When ordered CoGe$_{0.5}$Si$_{0.5}$ (space group P2$_{1}$/m, No. 11) is calculated with DFT (PBEsol), the E$_{form}$ is -0.45 eV per atom.
We ran rSCAN on ZnSe (zinc(II) selenide) (remark: doubtful: it includes the strain energy of another functional's geometry) and found that its E$_{form}$ is -0.84 eV per atom. As measured, it has a formation enthalpy of -163 kJ/mol (stilleite).
When TiOsAs (space group P31m) is calculated with DFT (PBEsol), the E$_{form}$ is -0.52 eV per atom.
We ran AM05 on CdZn4Se5 (space group I-4m2) (remark: doubtful: it includes the strain energy of another functional's geometry) and found that its E$_{form}$ is -0.63 eV per atom.
When Hg$_{3}$SeTe$_{2}$ (space group P3m1, No. 156) is calculated with PET-OMAD-S (machine-learned potential), the E$_{form}$ is -0.14 eV per atom.
We ran r2SCAN meta-GGA on Sn$_{2}$PbSi (space group R3m, No. 160) and found that its E$_{form}$ is 0.20 eV per atom.
When In$_{2}$AlP$_{3}$ (space group P$\bar{3}$m1, No. 164) (P$\bar{3}$m1 site ordering, fraction of unlike pairs = 17%) is calculated with DFT (PBE), the E$_{form}$ is -0.08 eV per atom.
When YPtBi (yttrium platinum bismuth) (space group F$\bar{4}$3m, No. 216) is calculated with vdW-DF2, the E$_{form}$ is -1.00 eV per atom.